- Co<sub>4</sub>ZrSi<sub>2</sub> (No. 136): r2SCAN meta-GGA net magnetization 0.83 μB/atom
- Fe<sub>3</sub>MnTa<sub>4</sub> (No. 123): r2SCAN with spin-orbit coupling, self-consistent self-consistent r2SCAN magnetocrystalline anisotropy constant K 0.67 MJ/m³, E<sub>MCA</sub> per magnetic atom (self-consistent r2SCAN+SOC) 0.160 meV
- Sr2FeWO6 (C2/m): r2SCAN+U formation energy -2.67 eV per atom
- Ag<sub>2</sub>LiSbS<sub>3</sub> (No. 9): r2SCAN+rVV10 D<sub>calc</sub> 4.75 g/cm^3, atomisation energy per atom 3.30 eV per atom
- NaIO<sub>4</sub> (No. 60): r2SCAN meta-GGA net magnetization 0.00 μB/atom
- hexagonal Pr<sub>2</sub>O<sub>3</sub>: DFT (PBEsol) PBEsol band gap excluding f states (at the Hubbard-I valence) 3.6 eV
- ArCuSe (P4/nmm): r2SCAN+D4 average volume per atom 26.0 A^3/atom
- B2 GaNi (No. 221): DFT (PBE) modulus of rigidity (G) 42 GPa, tensile modulus 114 GPa
- ZrNa<sub>2</sub>S<sub>3</sub> (No. 12): r2SCAN meta-GGA average volume per atom 21.0 A^3/atom
- Ag<sub>3</sub>TlO<sub>3</sub> (No. 15): r2SCAN meta-GGA D<sub>calc</sub> 8.82 g/cm^3, formation energy with respect to competing phases 24 meV atom⁻¹, atomisation energy per atom 3.10 eV per atom, density of states at the Fermi level 0.13 per eV per atom
- Nb<sub>2</sub>CuBS<sub>2</sub> (No. 156): DFT (PBE) formation energy -0.76 eV per atom
- Th<sub>2</sub>SrRaO<sub>6</sub> (No. 26): r2SCAN meta-GGA net magnetization 0.00 μB/atom
- NbNi<sub>4</sub>Li<sub>3</sub>O<sub>8</sub> (No. 12): r2SCAN+U theoretical energy gap 2.28 eV
- NbTaZr<sub>2</sub>B<sub>4</sub> (No. 25): r2SCAN meta-GGA D<sub>calc</sub> 8.39 g/cm^3, atomisation energy per atom 7.09 eV per atom, density of states at the Fermi level 0.51 per eV per atom
- half-Heusler MnCoSb (F-43m): r2SCAN meta-GGA D<sub>calc</sub> 7.84 g/cm^3, atomisation energy per atom 3.64 eV per atom, density of states at the Fermi level 0.676 per eV per atom
- V<sub>2</sub>NbO<sub>6</sub> (No. 136): r2SCAN meta-GGA average volume per atom 10.5 A^3/atom
- CdY<sub>2</sub>O<sub>2</sub>Cl<sub>4</sub> (No. 11): r2SCAN meta-GGA D<sub>calc</sub> 3.85 g/cm^3, formation energy with respect to competing phases 32 meV atom⁻¹, atomisation energy per atom 4.96 eV per atom
- Na<sub>3</sub>SbF<sub>6</sub> (No. 12): r2SCAN meta-GGA average volume per atom 15.1 A^3/atom
- SnRuTa (No. 216): r2SCAN meta-GGA net magnetization 0.00 μB/atom
- Lu<sub>2</sub>SbS<sub>3</sub>Br<sub>3</sub> (No. 11): HSE06 hybrid DFT theoretical energy gap 2.66 eV
- CoMgSb (No. 216): r2SCAN meta-GGA maximum atomic magnetic moment μ<sub>max</sub> 0.95 μB, net magnetization 0.00 T, magnitude of the spin polarisation of the Fermi-level density of states 0.0 %, energetic preference for ferromagnetism over the lowest-lying alternative ordering -19 meV per magnetic atom
- SbSeI (No. 62): r2SCAN+D4 formation energy -0.36 eV per atom [lab value: formation enthalpy = -22.3 kcal/mol (vapour pressure measurement)]
- Ti<sub>2</sub>ScNaO<sub>6</sub> (No. 11): r2SCAN meta-GGA D<sub>calc</sub> 4.16 g/cm^3, formation energy with respect to competing phases 24 meV atom⁻¹, atomisation energy per atom 6.41 eV per atom
- Li5TlSe3 (Cm): HSEsol theoretical energy gap 1.96 eV
- La<sub>3</sub>SbTe<sub>3</sub> (No. 5): HSE06 hybrid DFT theoretical direct band gap 0.98 eV
- W2N3 (I4/mmm): DFT (PBE) modulus of rigidity (G) 133 GPa, tensile modulus 347 GPa
- LiIrF6 (R-3): DFT (PBE) maximum atomic magnetic moment μ<sub>max</sub> 0.86 μB, net magnetization 0.21 T, magnitude of the spin polarisation of the Fermi-level density of states 100 %, energetic preference for ferromagnetism over the lowest-lying alternative ordering 17 meV per magnetic atom
- Mo<sub>2</sub>KF<sub>7</sub> (No. 225): HSE06 hybrid DFT theoretical direct band gap 3.15 eV, D<sub>calc</sub> 4.40 g/cm^3
- Mg<sub>2</sub>SeI<sub>2</sub> (No. 72): r2SCAN meta-GGA average volume per atom 32.4 A^3/atom
- NiAs-type FeSb: r2SCAN meta-GGA maximum atomic magnetic moment μ<sub>max</sub> 2.52 μB, net magnetization 0.00 T, magnitude of the spin polarisation of the Fermi-level density of states 0.0 %, energetic preference for ferromagnetism over the lowest-lying alternative ordering -135 meV per magnetic atom
- CoFeO<sub>4</sub>H<sub>2</sub> (No. 6): r2SCAN+U net magnetization 0.00 μB/atom
- Bi3InO5Te (Pc): HSE06 hybrid DFT theoretical direct band gap 1.72 eV